First-principles data

Task: estimate the AM05 result for Ta2W3Ru4 (space group P-3m1).
Answer: formation energy 0.08 eV per atom

Task: estimate the Stillinger-Weber (force field) result for Zn3S2Te (space group I-4m2).
Answer: isotropic shear modulus μ (Hill approximation) 29.04 GPa, E_Hill 78.65 GPa, single-crystal elastic constant C11 167.5 GPa, single-crystal elastic constant C12 62.33 GPa, single-crystal elastic constant C13 68.30 GPa and single-crystal elastic constant C33 100.4 GPa

Q: What does N12 give for intermetallic OsGa3 (space group P4_2/mnm)?
A: The atomic volume is 17.4 Å³/atom.

Q: What does GGA-PBEsol give for CsSrGaCl6 (cesium strontium gallium chloride) (space group P312) (remark: without LO-TO splitting)?
A: The maximum zone-center phonon frequency (no LO-TO splitting) is 267 1/cm.

Task: estimate the r²SCAN result for AgCr4NiS8 (space group F-43m) (on the lattice of AgCr4NiSe8) (remark: doubtful: the run may have ended in a false, metastable or unconverged electronic or spin state).
Answer: lowest optical phonon frequency at Γ (imaginary shown as negative) -599.9 1/cm

Q: What does GGA-PBEsol give for NiPdCu8In2 (space group Immm)?
A: The electronic DOS in a window of about ±0.4 eV centered on the Fermi energy is 0.398 states/eV per atom and the largest normal-mode wavenumber at the simulation cell's Brillouin-zone center is 248.2 1/cm.

Q: What does BEEF-vdW give for Al2GaAs2Sb (space group Imm2) (biaxial ε_∥ = +2.4%, (010) plane)?
A: The computed direct gap E_g,dir is 0.593 eV.

Q: What does PET-MAD-S 1.6 (machine-learned potential) give for ZnBaAsH (space group P4/nmm)?
A: The atomic volume is 21.3 Å³/atom.